DFT results

Within G0W0+BSE, AgAlO2 in I-42d is found to have a binding energy E_bind of the lowest momentum-direct exciton of 0.456 eV, a lowest dipole-allowed exciton energy of 2.848 eV and a RI at 589 nm (incl. excitons) of 1.928.
YNbO₄ in I4₁/amd, No. 141 (+3% [100]/[001] shear strain) was studied in HSE06+BSE, where its binding energy E_bind of the lowest momentum-direct exciton equals 0.829 eV, its lowest dipole-allowed exciton energy equals 5.030 eV and its RI at 589 nm (incl. excitons) equals 2.054.